DFT results

BGa7N8O16Zn16 (Pm, monoclinic) | B3LYP | calculated band gap with spin-orbit coupling: 2.96 eV | density: 5.62 g/cm³ | energy above competing phases: 53 meV/atom
Br24H32N8Te3Zr (Pm-3m, cubic) | HSE06+D3 | calculated band gap with spin-orbit coupling: 2.24 eV | density: 3.57 g/cm³ | energy above competing phases: -5 meV/atom
Cu7F32PbSr8 (Immm, orthorhombic) | r2SCANh | calculated band gap with spin-orbit coupling: 3.43 eV | density: 4.68 g/cm³ | energy above competing phases: 24 meV/atom
AgLi7Mg48O64Sc8 (I4/mmm, tetragonal) | HSE | calculated band gap with spin-orbit coupling: 4.64 eV
Mg7Cd16ZnSe16S8 (Pm) | HSEsol | calculated band gap with spin-orbit coupling: 2.21 eV | density: 4.76 g/cm³ | energy above competing phases: 42 meV/atom
BeCa7O32Zr12 (Cm, monoclinic) | HSE | calculated band gap with spin-orbit coupling: 5.20 eV
Ag3LiO32Ta12 (P222, orthorhombic) | HSE | calculated band gap with spin-orbit coupling: 3.73 eV | density: 9.46 g/cm³ | energy above competing phases: 30 meV/atom
Al24InN32Sc7 (Cmm2, orthorhombic) | r2SCANh | calculated band gap with spin-orbit coupling: 4.13 eV | density: 3.48 g/cm³ | energy above competing phases: 194 meV/atom
Ag8B8MgO32Zn15 (I-4, tetragonal) | r2SCANh | calculated band gap with spin-orbit coupling: 1.85 eV | density: 6.20 g/cm³ | energy above competing phases: 49 meV/atom
Mg7O64PbZn56 (Cm, monoclinic) | HSE | calculated band gap with spin-orbit coupling: 1.83 eV
Cu7Ge8N8O8Tl (Cm, monoclinic) | r2SCANh | calculated band gap with spin-orbit coupling: 2.32 eV | density: 5.59 g/cm³
Ag4AsIn3O32Se8 (C2/m, monoclinic) | r2SCANh | calculated band gap with spin-orbit coupling: 2.81 eV | density: 4.75 g/cm³ | energy above competing phases: 46 meV/atom
LuBi23Ge2O40 (P1) | r2SCANh | calculated band gap with spin-orbit coupling: 3.35 eV | density: 9.13 g/cm³ | energy above competing phases: 12 meV/atom
BaO32Pb7Ti12 (Cm, monoclinic) | HSE06+D3 | calculated band gap with spin-orbit coupling: 2.86 eV | density: 6.34 g/cm³ | energy above competing phases: 46 meV/atom
Bi24SnGeO40 (P23) | HSEsol | calculated band gap with spin-orbit coupling: 3.22 eV | density: 9.40 g/cm³ | energy above competing phases: 9 meV/atom
HfTiO4 (P-1), temperature: 300, carriers: electrons, doping: 19 | r2SCAN's bands with HSE06's correction to the gap (with spin-orbit coupling) | calculated band gap with spin-orbit coupling: 4.91 eV [experimental value: HfTiO4 (orthorhombic, Pbcn): optical gap 3.42 eV (nanostructure, nanocrystalline sputtered film, allowed indirect transition, optical transmission)]